Calculated properties

gas-phase reaction Mg(NEt2)2 + NH3 → Mg(NH2)(NEt2) + HNEt2 / r²SCAN-D4//PBE0-D3(BJ) (remark: not checked against measurements; the saddle lies below the separated products; the reactants first form a complex; the barrier from the reactants' complex may be much higher) / ΔH^‡ at 298 K for one step, referenced to isolated reactants -60.1 kJ mol⁻¹
the gas-phase ligand exchange SiH2Cl2 + AlCl3 → SiHCl3 + AlHCl2 / PW6B95-D3(BJ)//ωB97X-D3(BJ) (remark: not checked against measurements) / enthalpic barrier at 298 K from infinitely separated reactants along the singlet reaction path 55.7 kJ mol⁻¹
gas-phase reaction SiCl(CH3)3 + Si(OH)(CH3)(OSiH3)2 → Si(CH3)(OSiH3)2(OSi(CH3)3) + HCl, second reactant: a molecular model of a silanol beside a methyl; surface modeled: a low-k organosilicate / PW6B95-D3(BJ)//ωB97X-D3(BJ) (remark: not checked against measurements) / enthalpic barrier at 298 K from infinitely separated reactants along the singlet reaction path 91.6 kJ mol⁻¹
gas-phase reaction MoO2HBr → MoO2 + HBr / ωB97M-V//PBE0-D3(BJ) (remark: not checked against measurements; the saddle lies below the separated products; spin-contaminated; the products need a change of spin) / enthalpy of activation, ΔH‡, at T = 298 K for one step 254.2 kJ mol⁻¹ / GTS − G_reactants at 298 K and 1 bar, single step 248 kJ mol⁻¹ / GTS − G_reactants at 500 K and 1 bar, single step 246 kJ mol⁻¹ / GTS − G_reactants at 700 K and 1 bar, single step 244 kJ mol⁻¹
gas-phase protolysis Pt(MeCp)(CH3)3 + N2H4 → Pt(NH2NH)(CH3)3 + MeCpH, MeCpH: 1-methylcyclopentadiene / PBE0-D3(BJ)//ωB97X-D3(BJ) (remark: the same calculation in ωB97M-V missed its lab check on activation energies; the saddle lies below the separated products) / enthalpic barrier at 298 K from infinitely separated reactants along the singlet reaction path 92.6 kJ mol⁻¹
gas-phase reaction SbBr3 + H2O → SbBr2(OH) + HBr / ωB97M(2)//PBE0-D3(BJ) (remark: not checked against measurements; the saddle lies below the separated products; the barrier from the reactants' complex may be much higher) / ΔH^‡ at 298 K for one step, referenced to isolated reactants 49.2 kJ mol⁻¹
gas-phase HCl activation by Rh(CH₂CHCH₂)(CO)₂ through oxidative addition to yield RhH(CH₂CHCH₂)Cl(CO)₂ / CCSD(T)//ωB97X-D3(BJ) (remark: the same calculation in ωB97M-V missed its lab check on activation energies; its basis overbinds saddles with such heavy atoms, so the barrier is probably too low) / enthalpic barrier at 298 K from infinitely separated reactants along the singlet reaction path 52.1 kJ mol⁻¹
gas-phase insertion Pt(CH3)2(cod) + SiCl2 → Pt(SiCl2CH3)(CH3)(cod), cod: 1,5-cyclooctadiene / ωB97M-V//ωB97X-D3(BJ) (remark: this method missed its lab check on activation energies) / enthalpic barrier at 298 K from infinitely separated reactants along the singlet reaction path -44.7 kJ mol⁻¹
gas-phase reaction TaF5 + H2 → TaHF4 + HF / PBE0-D3(BJ) (remark: not checked against measurements; the saddle lies below the separated products) / ΔH^‡ at 298 K for one step, referenced to isolated reactants 139.9 kJ mol⁻¹ / entropy of the transition state relative to the separated reactants at 298 K and 1 bar, single step -109 J/(mol K)
gas-phase reaction Al(N(CH3)2)2(iPr-amd) → Al(CH3CH(CH3)NC(CH2)NCH(CH3)CH3)(N(CH3)2) + HN(CH3)2, iPr-amd: N,N'-diisopropylacetamidinate / r²SCAN-D4//PBE0-D3(BJ) (remark: the same calculation in ωB97M-V missed its lab check on main-group barriers; the saddle lies below the separated products) / ΔH‡ at 298 K for one step 157.5 kJ mol⁻¹
the gas-phase abstraction MoF6 + CH3 → MoF5 + CH3F / ωB97M-V//ωB97X-D3(BJ) (remark: this method missed its lab check on activation energies) / H(TS) − H(separated reactants) at 298 K on the doublet (S = 1/2) surface 18.5 kJ mol⁻¹
gas-phase reaction Ta(OMe)5 + HF → TaF(OMe)4 + MeOH / r²SCAN-D4//PBE0-D3(BJ) (remark: not checked against measurements; the reactants first form a complex; a lower saddle may have been missed; the barrier from the reactants' complex may be much higher) / ΔH^‡ at 298 K for one step, referenced to isolated reactants -42.3 kJ mol⁻¹
gas-phase reaction Zr(iPr)Cl3 → ZrHCl3 + propene / CCSD(T)//PBE0-D3(BJ) (remark: not checked against measurements; the saddle lies below the separated products) / enthalpy of activation, ΔH‡, at T = 298 K for one step 117.2 kJ mol⁻¹
gas-phase reaction MoCl4(thf)2 + SiH4 → MoHCl3(thf)2 + SiH3Cl, thf: tetrahydrofuran / r²SCAN-D4//PBE0-D3(BJ) (remark: not checked against measurements; oxidative addition wasn't searched) / ΔH^‡ at 298 K for one step, referenced to isolated reactants 80.1 kJ mol⁻¹
gas-phase reaction Ti(NEtMe)4 + H2S → Ti(NEtMe)3(SH) + HNEtMe / ωB97M(2)//PBE0-D3(BJ) (remark: not checked against measurements; a lower saddle may have been missed; the barrier from the reactants' complex may be much higher) / ΔH^‡ at 298 K for one step, referenced to isolated reactants 7.4 kJ mol⁻¹
gas-phase reaction Zn(C₂H₅)₂ + HCOOH → Zn(C₂H₅)(HCOO) + C₂H₆ / PBE0-D3(BJ)//ωB97X-D3(BJ) (remark: the same calculation in ωB97M-V missed its lab check on activation energies) / enthalpic barrier at 298 K from infinitely separated reactants along the singlet reaction path -12.3 kJ mol⁻¹
gas-phase reaction Zr(NMe2)3(NEt2) → Zr(NHEt)(NMe2)3 + C2H4 / CCSD(T)//PBE0-D3(BJ) (remark: not checked against measurements) / enthalpy of activation, ΔH‡, at T = 298 K for one step 269.7 kJ mol⁻¹
the gas-phase reaction Ru(C2H5)Cp(CO) + cyclo[NHSiH2NHSiH2] → RuH(cyclo[NSiH2NHSiH2])(C2H5)Cp(CO), second reactant: a molecular model of a silazane ring of two Si; surface modeled: silicon nitride / ωB97M-V//ωB97X-D3(BJ) (remark: not checked against measurements; a structure keeps a stray imaginary mode) / enthalpic barrier at 298 K from infinitely separated reactants along the singlet reaction path 77.3 kJ mol⁻¹
gas-phase reaction ZnHI → Zn + HI / ωB97M(2)//PBE0-D3(BJ) (remark: not checked against measurements) / enthalpy of activation, ΔH‡, at T = 298 K for one step 278.2 kJ mol⁻¹
gas-phase abstraction reaction of GeCl₄ with CH₃ to give GeCl₃ and CH₃Cl / ωB97M-V//ωB97X-D3(BJ) (remark: this method missed its lab check on activation energies) / H(TS) − H(separated reactants) at 298 K on the doublet (S = 1/2) surface 73.0 kJ mol⁻¹
gas-phase reaction AsH2(tBu) + H2O → AsH2(OH) + isobutane / PBE0-D3(BJ) (remark: not checked against measurements; the barrier from the reactants' complex may be much higher) / ΔH^‡ at 298 K for one step, referenced to isolated reactants 249.7 kJ mol⁻¹ / entropy of the transition state relative to the separated reactants at 298 K and 1 bar, single step -144 J/(mol K)
gas-phase reaction Ru(CH2CHCH2)2(cod) → Ru(cod) + CH2CHCH2CH2CHCH2, cod: 1,5-cyclooctadiene / r²SCAN-D4//PBE0-D3(BJ) (remark: the same calculation in ωB97M-V missed its lab check on main-group barriers; the saddle lies below the separated products) / ΔH‡ at 298 K for one step 242.7 kJ mol⁻¹
the gas-phase reaction Ir(hfac)(cod) + H2 → IrH(cod) + Hhfac, cod: 1,5-cyclooctadiene, hfac: hexafluoroacetylacetonato / r²SCAN-D4//PBE0-D3(BJ) (remark: not checked against measurements; the saddle lies below the separated products; oxidative addition wasn't searched) / ΔH^‡ at 298 K for one step, referenced to isolated reactants 88.2 kJ mol⁻¹
gas-phase reaction HF + Si(OH)(OSiH3)3 → H2O + SiF(OSiH3)3, second reactant: a molecular model of a lone silanol; surface modeled: silica / PBE0-D3(BJ)//ωB97X-D3(BJ) (remark: not checked against measurements) / enthalpic barrier at 298 K from infinitely separated reactants along the singlet reaction path 61.4 kJ mol⁻¹
homogeneous gas reaction in which SiHCl₃ and SiH₂I₂ swap ligands to yield SiHCl₂I and SiH₂ClI / ωB97M-V//ωB97X-D3(BJ) (remark: not checked against measurements) / enthalpic barrier at 298 K from infinitely separated reactants along the singlet reaction path 164.3 kJ mol⁻¹
gas-phase reaction TiBr4 + SiH4 → TiHBr3 + SiH3Br / CCSD(T)//PBE0-D3(BJ) (remark: not checked against measurements) / ΔH^‡ at 298 K for one step, referenced to isolated reactants 123.3 kJ mol⁻¹
gas-phase abstraction reaction of Al(C₂H₅)₃ with OH to give Al(CH₃CH)(C₂H₅)₂ and H₂O / r²SCAN-D4//ωB97X-D3(BJ) (remark: the same calculation in ωB97M-V missed its lab check on activation energies; the saddle lies below the separated products) / H(TS) − H(separated reactants) at 298 K on the doublet (S = 1/2) surface -161.7 kJ mol⁻¹
gas-phase reaction GaMe2(OEt) → GaMe2(OH) + C2H4 / PBE0-D3(BJ) (remark: not checked against measurements) / enthalpy of activation, ΔH‡, at T = 298 K for one step 255.6 kJ mol⁻¹ / entropy of activation at 298 K and 1 bar (one step) 9 J/(mol K)
gas-phase reaction cyclo[CH2CH2CH2CH2CH2] → cyclo[CH2CH2CH2CHCH] + H2 / rev-vdW-DF2//PBE0-D3(BJ) (remark: the same calculation in ωB97M-V missed its lab check on main-group barriers) / ΔH‡ at 298 K for one step 438.8 kJ mol⁻¹
the gas-phase reaction WF6 + cyclo[NHSiH2NHSiH2] → W(cyclo[NSiH2NHSiH2])F5 + HF, second reactant: a molecular model of a silazane ring of two Si; surface modeled: silicon nitride / PBE0-D3(BJ)//ωB97X-D3(BJ) (remark: not checked against measurements; a structure keeps a stray imaginary mode) / enthalpic barrier at 298 K from infinitely separated reactants along the singlet reaction path 77.6 kJ mol⁻¹
gas-phase reaction Al(iPr)3 + H2O → Al(iPr)2(OH) + C3H8 / r²SCAN-D4//PBE0-D3(BJ) (remark: not checked against measurements; the reactants first form a complex; the barrier from the reactants' complex may be much higher) / ΔH^‡ at 298 K for one step, referenced to isolated reactants -40.3 kJ mol⁻¹
gas-phase reaction ZnCl2 + HF → ZnFCl + HCl / PBE0-D3(BJ) (remark: not checked against measurements; the saddle lies below the separated products; the barrier from the reactants' complex may be much higher) / ΔH^‡ at 298 K for one step, referenced to isolated reactants 31.5 kJ mol⁻¹ / entropy of the transition state relative to the separated reactants at 298 K and 1 bar, single step -117 J/(mol K)